Crystal; Space group; System; Functional; Remark; Result
the reaction TiBr4* + SiCl3* → TiBr3* + SiBrCl3* on Si-terminated TiSi(210) (axes b < c < a); -; -; optB88-vdW//rev-vdW-DF2; "the same calculation in rev-vdW-DF2 missed its lab check; close to its periodic image, so may depend on the cell's size; a lower path, on which other bonds change too, may exist; the barrier may be too low, as DFT didn't follow the whole path"; activation energy relative to the separately adsorbed reactants 1.72 eV
amorphous HfO2 surface with an OH density of 6.7 nm⁻²; -; reaction OH* + PhCOOH → C7H5O2* + H2O (PhCOOH = benzoic acid), supercell area of 1.19 nm²; r2SCAN+rVV10; "one patch of a glass that a learned potential made; other bonds change too"; r(Hf–O) for the bond formed, product structure 2.26 angstrom
reaction Ti(cyclo[CCHCHCHCH])(CH3)2(Cp)* → Ti(CH3)2(Cp)* + cyclo[CCHCHCHCH]* on Al-terminated Al3Ti(110); -; -; rev-vdW-DF2; the barrier may be too low, as DFT didn't follow the whole path; "Ti–C distance in the transition state, breaking bond 3.21 angstrom; absolute value of the transition-state imaginary frequency, frozen slab 44 1/cm; net Bader charge of the adsorbate at the transition state -1.19 e; ΔE_ZPE‡ for the forward reaction -0.10 eV"
gallium zinc oxide (amorphous, 1 Ga per 1 Zn); -; "O atom (neighbours Ga at 1.86 Å (which has 4 O), Ga at 1.89 Å (4 O), Zn at 1.96 Å (4 O); 3.16 Å from the defect) at an O vacancy (charge +2; the missing O was bonded to 2 Ga and 1 Zn; nearest metals Zn at 2.7 Å, Ga at 2.7 Å, Ga at 3.1 Å, Zn at 3.7 Å and Ga at 3.8 Å)"; LAK on r2SCAN geometries; "such values missed their lab check; a learned potential made the glass; the sign means little, as η is near 1"; "¹⁷O C_Q 5.92 MHz; EFG asymmetry parameter η 0.91"
the reaction SiI3N(C(CH3)(NCH3))(CH3)* → SiI2N(C(CH3)(NCH3))(CH3)* + I* on Si-terminated CoSi2(111); -; -; harmonic transition-state theory on optB88-vdW//rev-vdW-DF2; "the same calculation in rev-vdW-DF2 missed its lab check on barriers; a lower, chelated state may have been missed"; "log10 of the forward rate constant in s⁻¹ at 200 °C 10.6; log10 of the forward rate constant in s⁻¹ at 300 °C 11.0; log10 of the forward rate constant in s⁻¹ at 400 °C 11.3"
cubic MgO; Fm-3m, no. 225; hydrogen interstitial next to a boron-for-magnesium substitution (H_i–B_Mg), charge +2, Cs symmetry, atom: the defect's B, with 3 O and 3 Mg as neighbours; r²SCAN; -; "on-site force constant along the stiffest axis (all other atoms fixed) 44.2 eV/Å²; on-site force constant along the intermediate principal axis (all other atoms fixed) 41.2 eV/Å²; smallest eigenvalue of the on-site force-constant matrix with all other atoms held fixed 17.8 eV/Å²"
dehydrated amorphous SiO2 with strained, exposed Si sites and 1.4 free OH/nm²; -; "Si atom (in H5Si2; bonded to 2 H and Si, and to O of the surface) of reacted Si2H6 (split into H5Si2 (on O) and H (on Si)), surface coverage 0.69 nm⁻²"; r2SCAN on r2SCAN+rVV10 geometries; "one small patch, and a learned potential made the glass; the surface is metastable, as it has a lower form; other products may be lower"; "initial-state Bader charge of Si (no core hole) 1.94 e; atoms-in-molecules (AIM) charge on Si with the core vacancy present and its charge counted 1.31 e; Bader electrons gained by the adsorbate upon core-hole creation (overestimates the charge transfer) 0.24"
decomposition of an adsorbed C6 chain to adsorbed CCCC and adsorbed C2 on the (110) surface of molybdenum; -; chain-C6: a chain of bare carbon atoms; rev-vdW-DF2; not checked against measurements; energy change of the surface reaction, each species adsorbed on its own -0.87 eV
(2×2)-O_fcc/Ir(111) at θ_O = 0.25; -; "surface Ir atom (bonded to 9 Ir, and to N of the adsorbate; 1.1 Å below the adsorbate-free surface's top heavy atom) beside intact adsorbed HNMe2, surface coverage 0.98 nm⁻²"; r2SCAN ΔSCF on r2SCAN+rVV10 geometries; its lab check passed, but had no case like this; "Ir 4f7/2 BE (vs. EF, one-point calibration to experiment) 60.48 eV; XPS chemical shift of Ir 4f7/2 from the substrate component -0.33 eV; Ir 4f7/2 core-level shift excluding final-state screening, relative to the same line of the substrate -0.44 eV; final-state contribution to the Ir 4f7/2 core-level shift relative to the substrate peak 0.11 eV"
polar orthorhombic (space group No. 29) ZrO2 co-substituted with La (6.25% of cation sites) and Ti (3.12% of cation sites) plus compensating O-site vacancies (1.56% of O sites); -; zero external stress, one Zr29La2TiO63 SQS supercell, one domain, index 1 for the long axis and 3 for the polar axis, pointing along P relative to fluorite; r2SCAN+rVV10; -; "clamped-ion piezoelectric stress constant e33 0.61 C m⁻²; e33^int -2.47 C m⁻²; unrelaxed-ion elastic constant C33 409 GPa"
monoclinic InGaZnO4; P2/m, no. 10; tungsten-for-indium substitution next to a lithium-for-zinc substitution (W_In–Li_Zn), Ga and Zn arranged in rows, +2 charge state, 6-fold oxygen-coordinated In site, bond lengths 2.15 to 2.21 Å; r²SCAN; -; "Bader partial charge q on one gallium atom lying 4.6 Å from the defect center 1.94 e; Bader partial charge q on one gallium atom lying 4.9 Å from the defect center 1.90 e"
amorphous Al2O3 surface with an OH density of 7.2 nm⁻²; -; "reaction BuNH2 → C4H10N* + H* (by N-H scission; BuNH2 = butylamine), lateral cell area 1.11 nm², under 10 Pa of gas"; transition-state theory on rev-vdW-DF2//r2SCAN+rVV10; "this method missed its lab check on sticking probabilities; one patch of a glass that a learned potential made; the slab has a lower form; with estimated vibrations"; base-10 logarithm of the unimolecular rate constant from the adsorbed state in s⁻¹ at 250 °C 1.1
Mg_Ga at the 180° (10-10) domain wall in wurtzite GaN; -; zigzag IDB* wall, defect charge q = -1, A_wall = 197 Å² per defect, flat-wall switching path; HSE06 on r2SCAN+rVV10 geometries; not checked against measurements; clean-wall barrier for an equal wall area 6.651 eV
gas-phase reaction InH(NMe2)2 → In(NMe2)2 + H; -; -; a collision-limit estimate on r2SCAN-D4//PBE0-D3(BJ); not checked against measurements; "log10(k∞,max/s⁻¹) at 200 °C -12.5; log10(k∞,max/s⁻¹) at 300 °C -7.4; log10(k∞,max/s⁻¹) at 400 °C -3.8"
bilayer SnS2 at 0° twist with the stacking sequence AbC AbC; -; stacking listed bottom to top, anions in uppercase; optB86b-vdW; not checked against measurements; "rigid-layer shear (C) mode frequency 21.1 1/cm; layer-breathing mode (LBM) frequency for rigid layers 31.9 1/cm"
cubic Pt; Fm-3m, no. 225; (111)[-1-12] shear loading, all other σij = 0; r²SCAN; a lower, probably false magnetic state was set aside; "change in volume when sheared to 1.4% strain 0.0 %; change in volume when sheared to 3.5% strain 0.1 %"